Calculated properties

Within PBEsol on r2SCAN geometries, Zr migration by the vacancy mechanism in RuTi (space group Pm-3m) (starting from Zr on Ru's site and a vacancy of Ru, whose lowest pair has Zr moved to Ti's site) (remark: the same calculation in r2SCAN missed its lab check; a structure wasn't relaxed in its final electronic state; may not be converged with the cell's size; an upper bound) is found to have an extrinsic diffusion activation energy (fixed vacancy concentration) of 3.96 eV.
Within r²SCAN, Pd on Al's site in InAlP2 (space group P-4m2) (remark: this charge state isn't settled) is found to have a closest palladium–phosphorus distance, charge state +1 of 2.32 angstrom, a palladium displacement from the lattice site in the +1 charge state of 0.24 angstrom, a closest palladium–phosphorus distance, charge state 0 of 2.33 angstrom, a palladium displacement from the lattice site in the 0 charge state of 0.22 angstrom, a closest palladium–phosphorus distance, charge state -1 of 2.37 angstrom and a palladium displacement from the lattice site in the -1 charge state of 0.01 angstrom.
Within DD-r2SCAN + one-dimensional multiphonon theory with HSE06 coupling, Sb on Si's site next to interstitial Si in diamond cubic Si (space group Fd-3m) (net spin 1 μB at charge 0 and 0 μB at charge -1) (remark: it has rearranged away from the named sites; other routes probably dominate; such values missed their lab check badly, and real capture can be far faster) is found to have a σ_n (direct multiphonon, 300 K, q = 0) of 9.6e-22 cm².
A Ca_{Si} center in TiSi (space group No. 62) was studied in r²SCAN (remark: not checked against measurements), where its Ca impurity formation energy, referenced to bulk Ca and bulk Si equals 5.11 eV.
Within r2SCAN-D4 on a saddle from the learned potential OrbMol-v2, the gas-phase ligand metathesis Mo(N(CH3)2)4 + SiH2I2 ⟶ Mo(N(CH3)2)3I + SiH2IN(CH3)2 (remark: not checked against measurements; DFT didn't confirm this saddle) is found to have an electronic energy of the transition state for step 1 of 2 on the singlet pathway relative to the separated reactants of -1.1 kJ/mol.
Within r2SCAN+rVV10, CoCp(CO)2 adsorbed on hydroxylated wurtzite ZnO(0001), with 5.6 bridging OH per nm² (coverage 0.92 per nm², intact) (remark: not checked against measurements; the slab has an unscreened polarization field; a bond of the surface opens) is found to have an adsorption energy E_ads (negative = exothermic) of -1.89 eV.
Within HSE06 on r2SCAN geometries, an O atom (bonded to 1 In and 2 Ga; 3.77 Å from the defect) at interstitial H (charge -1; as a hydroxyl; nearest metals Zn at 2.4 Å, Ga at 2.6 Å, In at 2.7 Å, In at 2.8 Å and Ga at 3.0 Å) in non-crystalline In–Ga–Zn oxide with [In]:[Ga]:[Zn] = 2:3:1 (remark: such values missed their lab check; a learned potential made the glass; it may ionize in a larger cell; metals trap two of the electrons, and in HSE06 such forms are almost never as stable as charge +1) is found to have a ¹⁷O QCC (C_Q) of 5.37 MHz.
Within HSE, La on Ti's site in tetragonal BaTiO3 (space group P4mm) (with the pure elements as reservoirs) (remark: the perfect host is probably unstable at 0 K; a hybrid suits this metal reservoir poorly; not checked against measurements) is found to have a defect formation energy at the valence band maximum (q = +1) of 2.96 eV.